First-principles data

formula	system	functional	remark	result
V_O–2F complex near the o-HfO₂(100)/a-SiO₂ interface	within orthorhombic-phase HfO₂ at a distance of 0.3 Å from interface 1	hybrid DFT (HSE06)	one site in one model; not checked against measurements	passivation energy referenced to molecular F₂, negative when exothermic, with EF at mid-gap of orthorhombic HfO₂ -7.29 eV; passivation reaction energy (negative if exothermic) from 2 HF, releasing H2 (Fermi level at mid-gap of orthorhombic HfO2) -1.48 eV
oxygen vacancy in amorphous indium–gallium–zinc oxide (In:Ga:Zn atomic ratio 1:1:2)	averaged over sites	DD-PBE0 + transition-state theory with r2SCAN prefactors	a learned potential made the glass; not checked against measurements	log10 vacancy hopping rate [s⁻¹], lowest-Ea jump, charge +2, 100 °C 4.0